## K2CuAlP2 in No. 84, compare: mixture
BEEF-vdW results
formation energy in BEEF-vdW: -0.497 eV per atom
spread of the formation energy over BEEF-vdW's ensemble: 0.133 eV per atom
spread of the energy above the mixture of its competing phases: 8 meV per atom
share of the ensemble in which it lies below the mixture of its competing phases: 0.0 %

## Ra(N3)2 in No. 12, compare: mixture
BEEF-vdW results
formation energy in BEEF-vdW: -0.120 eV per atom
spread of the formation energy over BEEF-vdW's ensemble: 0.115 eV per atom
spread of the energy above the mixture of its competing phases: 57 meV per atom
share of the ensemble in which it lies below the mixture of its competing phases: 5 %

## ScZnGa in No. 186, compare: mixture
BEEF-vdW results
formation energy in BEEF-vdW: -0.518 eV per atom
spread of the formation energy over BEEF-vdW's ensemble: 0.062 eV per atom
spread of the energy above the mixture of its competing phases: 12 meV per atom
share of the ensemble in which it lies below the mixture of its competing phases: 100 %

## B32 LiIn, compare: mixture
BEEF-vdW results
formation energy in BEEF-vdW: -0.218 eV per atom
spread of the formation energy over BEEF-vdW's ensemble: 0.081 eV per atom
spread of the energy above the mixture of its competing phases: 11 meV per atom
share of the ensemble in which it lies below the mixture of its competing phases: 6 %

## zircon-type YAsO4 in No. 141, compare: structure
BEEF-vdW results
formation energy in BEEF-vdW: -2.406 eV per atom
spread of the formation energy over BEEF-vdW's ensemble: 0.199 eV per atom
spread of the energy above the lower structure in its try's report: 39 meV per atom
share of the ensemble in which it lies below the lower structure in its try's report: 75 %

## Cs4Sn2S5 in No. 8, compare: mixture
BEEF-vdW results
formation energy in BEEF-vdW: -1.031 eV per atom
spread of the formation energy over BEEF-vdW's ensemble: 0.102 eV per atom
spread of the energy above the mixture of its competing phases: 13 meV per atom
share of the ensemble in which it lies below the mixture of its competing phases: 26 %

## ZrTi2B2C in Cmmm, compare: mixture
BEEF-vdW results
formation energy in BEEF-vdW: -0.829 eV per atom
spread of the formation energy over BEEF-vdW's ensemble: 0.102 eV per atom
spread of the energy above the mixture of its competing phases: 13 meV per atom
share of the ensemble in which it lies below the mixture of its competing phases: 0.0 %

## IF3 in No. 62, compare: mixture
BEEF-vdW results
formation energy in BEEF-vdW: -1.411 eV per atom
spread of the formation energy over BEEF-vdW's ensemble: 0.146 eV per atom
spread of the energy above the mixture of its competing phases: 43 meV per atom
share of the ensemble in which it lies below the mixture of its competing phases: 2 %